First-principles data

optB88-vdW predicts that Mg₂SbTe₂ (P6₃/mmc, hexagonal) (remark: doubtful: it includes the strain energy of another functional's geometry) has a formation energy of -0.3 eV/atom.
DFT (PBEsol) predicts that BCa₃N₃ (P4/mmm, tetragonal) has a formation energy of -1.2 eV/atom.
DFT (PBEsol) predicts that HgIn₂Te₄ (mercury indium telluride) (Ama2, orthorhombic) has a formation energy of -0.2 eV/atom.
PBE+D3 gives In3AlNAs3 (P3m1) a formation energy of -0.2 eV/atom.
PET-OMAD-S (machine-learned potential) gives the Sc-Al compound Sc₃Al (P6₃/mmc, hexagonal) a formation energy of -0.3 eV/atom.
DFT (PBE) predicts that Mo₄GaTe₈ (molybdenum gallium telluride) (F4̄3m, cubic) has a formation energy of -0.3 eV/atom.
DFT (PBEsol) predicts that Bi₂MnFeO₆ (bismuth manganese iron oxide) (R3, rhombohedral) has a formation energy of -1.4 eV/atom.
SevenNet-0 (machine-learned potential) predicts that AgLaF₄ (silver lanthanum fluoride) (P6̄m2, hexagonal) has a formation energy of -2.9 eV/atom.
MACE-MPA-0 (machine-learned potential) predicts that trisodium antimonate (Na₃SbO₄) (I4̄3m, cubic) has a formation energy of -1.6 eV/atom. Experiment gives Na3SbO4 (phase not stated) a formation enthalpy of -346.4 kcal/mol.
MACE-MPA-0 (machine-learned potential) predicts that the Pb-Ga compound PbGa₄ (P4/nbm, tetragonal) has a formation energy of 0.0 eV/atom.
PET-MAD-S 1.6 (machine-learned potential) gives Pb₄SnTe₅ (lead tin telluride) (I4/mmm, tetragonal) a formation energy of -0.5 eV/atom.
SevenNet-0 (machine-learned potential) gives B₆Ba₂O₁₂Zn (R3̄, rhombohedral) a formation energy of -2.6 eV/atom.
DFT (PBE) gives CoCuHg2 (P4/mmm) a formation energy of 0.4 eV/atom.
MACE-MPA-0 (machine-learned potential) predicts that GeSiSn₂ (P4̄m2, tetragonal) has a formation energy of 0.1 eV/atom.
DFT (PBE) predicts that lead zirconate titanate 50/50 (Pb₂ZrTiO₆) (P4/mmm, tetragonal) has a formation energy of -2.3 eV/atom.
WC predicts that CaGa2C2 (P2/m) has a formation energy of 0.5 eV/atom.
DFT (PBE) predicts that InAlO₃ (indium aluminum oxide) (R3m, rhombohedral) has a formation energy of -2.2 eV/atom.
DFT (PBE) predicts that La₂Cu₉Mn₃P₇ (lanthanum copper manganese phosphide) (Pm, monoclinic) has a formation energy of -0.5 eV/atom.
DFT (PBEsol) predicts that Ba₂GeSi₃ (C222, orthorhombic) has a formation energy of -0.4 eV/atom.
r2SCAN meta-GGA predicts that BaMgF2Br2 (Cm) has a formation energy of -3.1 eV/atom.
DFT (PBE) predicts that Cl₂CoF₂Fe (Cmmm, orthorhombic) has a formation energy of -1.2 eV/atom.
DFT-LDA gives Rb₄STe (R3̄m, rhombohedral) a formation energy of -1.2 eV/atom.
r2SCAN meta-GGA gives Sn2Si3Ge5 (R3m) (remark: doubtful: it includes the strain energy of another functional's geometry) a formation energy of 0.1 eV/atom.
DFT (PBE) predicts that MnIr₆Zn₅C₃ (manganese iridium zinc carbide) (Pmma, orthorhombic) has a formation energy of 0.2 eV/atom.
r2SCAN meta-GGA predicts that W₃TaSi₅ (tungsten tantalum silicide) (Cm, monoclinic) has a formation energy of -0.2 eV/atom.
DFT (PBEsol) predicts that Sr₂ZrHfO₆ (strontium zirconium hafnium oxide) (Fm3̄m, cubic) has a formation energy of -3.4 eV/atom.
PET-OMat-S (machine-learned potential) gives AlMoCo2 (Cmmm) a formation energy of -0.1 eV/atom.
SevenNet-0 (machine-learned potential) gives juangodoyite (Na2CuC2O6) (P21/c) a formation energy of -1.5 eV/atom.
r2SCAN meta-GGA gives O₄SiSn (R3̄m, rhombohedral) (remark: doubtful: it includes the strain energy of another functional's geometry) a formation energy of -2.0 eV/atom.
DFT-LDA gives Ag₂InGaTe₄ (silver indium gallium telluride) (Fmm2, orthorhombic) a formation energy of -0.2 eV/atom.
r2SCAN+rVV10 predicts that C₃N₅Zr₈ (Cm, monoclinic) has a formation energy of -1.7 eV/atom.
DFT (PBEsol) gives BaCl₂Fe₂P₂ (C2/m, monoclinic) a formation energy of -0.7 eV/atom.